## CdSn3Te4 [Pm-3m]
PET-OMat-S (machine-learned potential) results
Poisson's ratio (Hill): 0.275
vL (polycrystal): 3.255 km s⁻¹
transverse sound velocity vt of the polycrystalline aggregate: 1.813 km s⁻¹
elastic-constant Debye temperature TD: 189.7 K

## Sc2TaVO8 [I-4]
DFT-r2SCAN results
directional harmonic mean hole mass ⟨1/mh*⟩⁻¹: 2.249 m₀

## Nb3MoCo8 [P-4m2], at 12 GPa
DFT-PBEsol results
remark: doubtful: a missing or small moment may come from starting with too little spin, or none
density of states within about 0.4 eV of the Fermi energy: 1.549 states/eV per atom

## Ti3NiSi4 [Pmm2]
DFT-PBE results
V/N: 14.3 Å³ per atom

## Sn4SSeTe6 [P3m1]
rev-vdW-DF2 results
theoretical density: 6.324 g/cm^3
avg. NN distance rNN: 2.994 angstrom
unit-cell parameter a: 4.080 angstrom
length of lattice vector c: 24.61 angstrom
⟨dNN⟩ (Sn site, 6-fold coordination): 3.027 angstrom

## Cd4SeTe3 [Cm], -1.2% biaxial strain parallel to (100)
Stillinger-Weber (force field) results
E_strain: 2.601 meV per atom
mean in-plane normal stress in the tension-positive convention: -1.087 GPa

## magnesium metatitanate [C2/m], +3% biaxial strain parallel to (001)
DFT-r2SCAN results
maximum distance from O to its first-shell neighbors: 2.456 angstrom
strain perpendicular to the (001) plane: -2.462 %

## vacancy-ordered double perovskite rubidium hexachlorotitanate [Fm-3m]
DFT-PBEsol results
remark: without LO-TO splitting
ω_max(Γ): 329 cm-1

## Fe2SeTe [P-3m1]
DFT-PBE results
V/N: 17.5 Å³ per atom

## BST50 [Fm-3m], -2.4% biaxial strain parallel to (001)
rigid-ion Morse (force field) results
E_strain: 11.17 meV per atom
mean in-plane normal stress in the tension-positive convention: -6.217 GPa

## Al6P5As [P-4m2], under 1 GPa pressure
PBE+D3(BJ) results
theoretical band gap: 1.36 eV

## K2PtSeS [Pmmm], -2.4% biaxial strain in the (001) plane
GW (G0W0 from PBE) results
theoretical band gap: 2.37 eV

## NaBr2F [P4/mmm]
DFT-PBEsol results
remark: doubtful: the cell is unstable against strain in DFT
C11: 52.97 GPa
C12: -1.40 GPa
C13: 7.94 GPa
C33: 110.1 GPa
C44: -6.18 GPa

## YNbO4 [Cmmm]
DFT-r2SCAN results
remark: doubtful: it includes the strain energy of another functional's geometry
ΔEf: -3.24 eV/atom

## YCoGa4 [Cmcm]
DFT-PBE results
maximum spin magnetic moment on a single atom: 0.000 Bohr magnetons

## Pb2HfTiO6 [P4/mmm], under 6 GPa pressure
SCAN results
directional harmonic mean hole mass ⟨1/mh*⟩⁻¹: 0.432 m₀